Simulation summary

Calculations on the reaction N-H* + WF6 → N-WF5* + HF (first ligand exchange) on β-Si3N4(0001) substrate with reactive-site densities of 6.0 NH2/nm² and 6.0 NH/nm² (1.50 nm² cell) with rev-vdW-DF2//r²SCAN+rVV10 (remark: r2SCAN+rVV10 missed its lab check on barriers; other bonds change too) yield a forward reaction barrier from the adsorbed state of 0.92 eV, a TS energy vs. separated reactants of 0.11 eV, an energy barrier of the reverse surface reaction, from adsorbed products of 0.62 eV and a maximum uphill energy along the full pathway through desorption, from any state to any later one of 0.92 eV.

Calculations on the etch step (*Si)2Si(OH)2 + H2O(g) → (*Si)Si(OH)3 + *SiH (H2O breaking the Si-Si back bond; once the site has reacted with 1 H2O) on H/Si0.5Ge0.5(100)-(2×1) at a coverage of one H on each dimer atom (at the Si that starts bonded to O at 1.64, O at 1.65, Si at 2.36 and Si at 2.36 Å, whose 2.36 Å bond breaks, 1.22 nm² cell) with rev-vdW-DF2//r²SCAN+rVV10 (remark: r2SCAN+rVV10 missed its lab check on barriers; one random arrangement of the alloy) yield a ΔE‡ relative to the adsorbed reactants of 1.28 eV, an E_TS (relative to separated reactants) of 0.79 eV and an E_a,rev of 1.59 eV.